Simulation summary

ferroelectric orthorhombic HfO2, Mg on the Hf site (Mg_{Hf}), charge -1, spin 1/2, about C1 symmetry, nucleus: O with 1 Mg at 2.11 Å and 2 Hf at 2.24 to 2.26 Å, with the most spin
functional: HSE06
remark: this charge is never the stable one; the electron may be partly the host's own
a_iso(¹⁷O): -47.5 MHz
A_dip(¹⁷O) (A∥ = A_iso + 2A_dip): -126 MHz
eQV_zz/h at the ¹⁷O nucleus: -14.5 MHz
EFG asymmetry (Vxx − Vyy)/Vzz: 0.07
∫(ρ↑ − ρ↓) dV over the atom's Voronoi cell: 0.851 electrons
site-projected net spin of s character (PAW sphere): 0.012 electrons